At the HSE level, Lu1 Nb2 O8 Y1 [C2] (1/1 superlattice) shows a mean interatomic distance between yttrium and its 8 nearest neighbouring atoms of 2.351 Å and a mean interatomic distance between lutetium and its 8 nearest neighbouring atoms of 2.336 Å.
At the HSE level, La1 O8 Ta2 Y1 [P2] (1/1 superlattice) shows a mean interatomic distance between yttrium and its 8 nearest neighbouring atoms of 2.416 Å and a mean interatomic distance between lanthanum and its 8 nearest neighbouring atoms of 2.483 Å.